First-principles data

Task: estimate the r2SCAN meta-GGA result for Zr₄C₂Se [R3̄m, No. 166].
Answer: occupation n_4d per Zr atom 2.9, Zr 4d-band center vs. EF (occupied states) -2.74 eV, occupation n_2p per C atom 3.3, C 2p-band center vs. EF (occupied states) -3.39 eV, occupation n_4p per Se atom 4.6 and Se 4p-band center vs. EF (occupied states) -4.70 eV

Task: estimate the r2SCAN meta-GGA result for La₂Rh₄Bi₃Sb [P4̄m2, No. 115].
Answer: occupation n_5p per Sb atom 3.3 and Sb 5p-band center vs. EF (occupied states) -3.75 eV

Q: What does r2SCAN meta-GGA give for CeIrAl₄Si₂ [P4/mmm, No. 123]?
A: The occupation n_5d per Ce atom is 2.2, the Ce 5d-band center vs. EF (occupied states) is -3.24 eV, the occupation n_4f per Ce atom is 1.3, the Ce 4f-band center vs. EF (occupied states) is -0.45 eV, the occupation n_5d per Ir atom is 8.3 and the Ir 5d-band center vs. EF (occupied states) is -3.61 eV.

Q: What does r2SCAN meta-GGA give for Zr₂CoNi [P2₁/m, No. 11]?
A: The occupation n_4d per Zr atom is 3.2, the Zr 4d-band center vs. EF (occupied states) is -2.15 eV, the occupation n_3d per Co atom is 7.9, the Co 3d-band center vs. EF (occupied states) is -1.88 eV, the occupation n_3d per Ni atom is 8.8 and the Ni 3d-band center vs. EF (occupied states) is -2.28 eV.

Task: estimate the r2SCAN meta-GGA result for apatite-type Sr₅(AsO₄)₃Cl.
Answer: occupation n_4s per As atom 0.5, band center ε_4s − E_VBM of occupied As states -7.40 eV, occupation n_4p per As atom 1.2, band center ε_4p − E_VBM of occupied As states -3.98 eV, occupation n_2p per O atom 5.1 and band center ε_2p − E_VBM of occupied O states -1.68 eV

Task: estimate the r2SCAN meta-GGA result for Sc₂Pt [Pnma, No. 62].
Answer: occupation n_3d per Sc atom 1.8, Sc 3d-band center vs. EF (occupied states) -1.87 eV, occupation n_5d per Pt atom 9.0 and Pt 5d-band center vs. EF (occupied states) -3.80 eV

Q: What does r2SCAN+U give for MnSnO₃ [R3̄c, No. 167]?
A: The occupation n_2p per O atom is 5.1 and the band center ε_2p − E_VBM of occupied O states is -3.02 eV.

Task: estimate the r2SCAN+rVV10 result for FrCuHfSe₃ [P2₁/m, No. 11].
Answer: occupation n_3d per Cu atom 9.7, band center ε_3d − E_VBM of occupied Cu states -2.39 eV, occupation n_5d per Hf atom 2.7, occupation n_4p per Se atom 4.8 and band center ε_4p − E_VBM of occupied Se states -3.28 eV

Task: estimate the r2SCAN meta-GGA result for SrAu6Si2 [P4/mmm].
Answer: occupation n_5d per Au atom 9.7, Au 5d-band center vs. EF (occupied states) -4.76 eV, occupation n_3p per Si atom 3.3 and Si 3p-band center vs. EF (occupied states) -3.98 eV

Task: estimate the r2SCAN meta-GGA result for Mn₉Co₇ [Pm3̄m, No. 221].
Answer: occupation n_3d per Mn atom 5.7, Mn 3d-band center vs. EF (occupied states) -2.33 eV, occupation n_3d per Co atom 7.9 and Co 3d-band center vs. EF (occupied states) -1.80 eV

Task: estimate the r2SCAN meta-GGA result for LaRh₂Bi [R3̄m, No. 166].
Answer: occupation n_5d per La atom 2.0, La 5d-band center vs. EF (occupied states) -2.70 eV, occupation n_4f per La atom 0.2, La 4f-band center vs. EF (occupied states) -1.82 eV, occupation n_4d per Rh atom 8.5 and Rh 4d-band center vs. EF (occupied states) -2.24 eV

Task: estimate the r2SCAN meta-GGA result for Sc2Cu3Al5 [Cmc21].
Answer: occupation n_3d per Sc atom 2.0, Sc 3d-band center vs. EF (occupied states) -1.94 eV, occupation n_3d per Cu atom 9.7, Cu 3d-band center vs. EF (occupied states) -3.98 eV, occupation n_3p per Al atom 2.5 and Al 3p-band center vs. EF (occupied states) -3.33 eV

Task: estimate the r2SCAN meta-GGA result for Y₂ScGa₂ [P4/mbm, No. 127].
Answer: occupation n_4d per Y atom 2.0, Y 4d-band center vs. EF (occupied states) -1.31 eV, occupation n_3d per Sc atom 1.5, Sc 3d-band center vs. EF (occupied states) -0.90 eV, occupation n_4s per Ga atom 1.2 and Ga 4s-band center vs. EF (occupied states) -6.05 eV

Task: estimate the r2SCAN meta-GGA result for Ir₂InGa [P4/mmm, No. 123].
Answer: occupation n_4s per Ga atom 1.0, Ga 4s-band center vs. EF (occupied states) -8.15 eV, occupation n_4p per Ga atom 2.2 and Ga 4p-band center vs. EF (occupied states) -4.92 eV

Task: estimate the r2SCAN meta-GGA result for YMnRuSi2 [I-4m2].
Answer: occupation n_4d per Y atom 2.2, Y 4d-band center vs. EF (occupied states) -2.71 eV, occupation n_3d per Mn atom 5.7, Mn 3d-band center vs. EF (occupied states) -2.76 eV, occupation n_4d per Ru atom 7.5 and Ru 4d-band center vs. EF (occupied states) -2.67 eV

Q: What does r2SCAN+rVV10 give for C30H30Dy2N2O16 [P-1]?
A: The occupation n_2p per N atom is 2.9, the band center ε_2p − E_VBM of occupied N states is -3.90 eV, the occupation n_1s per H atom is 0.6, the band center ε_1s − E_VBM of occupied H states is -5.08 eV, the occupation n_5d per Dy atom is 1.1 and the band center ε_5d − E_VBM of occupied Dy states is -3.51 eV.

Q: What does r2SCAN meta-GGA give for NpNi₄Au [F4̄3m, No. 216]?
A: The occupation n_5d per Au atom is 9.5 and the Au 5d-band center vs. EF (occupied states) is -4.80 eV.

Q: What does r2SCAN+rVV10 give for KCuBr2 [Cmcm]?
A: The occupation n_3p per K atom is 6.0, the band center ε_3p − E_VBM of occupied K states is -14.01 eV, the occupation n_3d per Cu atom is 9.9, the band center ε_3d − E_VBM of occupied Cu states is -1.03 eV, the occupation n_4p per Br atom is 5.7 and the band center ε_4p − E_VBM of occupied Br states is -3.75 eV.

Task: estimate the r2SCAN meta-GGA result for La₈RuIrPt₂ [P2/m, No. 10].
Answer: occupation n_5d per Ir atom 7.9, Ir 5d-band center vs. EF (occupied states) -2.92 eV, occupation n_5d per Pt atom 8.8 and Pt 5d-band center vs. EF (occupied states) -3.88 eV

Task: estimate the r2SCAN meta-GGA result for Y₃RuGa₃Si₂ [P6̄2m, No. 189].
Answer: occupation n_4p per Ga atom 2.1, Ga 4p-band center vs. EF (occupied states) -3.28 eV, occupation n_3p per Si atom 3.0 and Si 3p-band center vs. EF (occupied states) -2.72 eV

Task: estimate the r2SCAN meta-GGA result for LaYB₁₂ [P4/mmm, No. 123].
Answer: occupation n_5d per La atom 1.6, La 5d-band center vs. EF (occupied states) -4.97 eV, occupation n_4f per La atom 0.3, La 4f-band center vs. EF (occupied states) -2.67 eV, occupation n_4d per Y atom 1.6 and Y 4d-band center vs. EF (occupied states) -4.47 eV

Task: estimate the r2SCAN+U result for CsTi₃Si₂O(PO₄)₆ [C2/c, No. 15].
Answer: occupation n_3p per P atom 1.0, band center ε_3p − E_VBM of occupied P states -7.98 eV, occupation n_2p per O atom 4.9 and band center ε_2p − E_VBM of occupied O states -5.74 eV

Task: estimate the r2SCAN+rVV10 result for C₉H₁₁MnN₉O₂ [C2/c, No. 15].
Answer: occupation n_2p per N atom 3.3, band center ε_2p − E_VBM of occupied N states -5.47 eV, occupation n_1s per H atom 0.6 and band center ε_1s − E_VBM of occupied H states -6.44 eV

Task: estimate the r2SCAN+U result for CuNiPdO4 [Imma].
Answer: occupation n_2p per O atom 5.0 and band center ε_2p − E_VBM of occupied O states -4.17 eV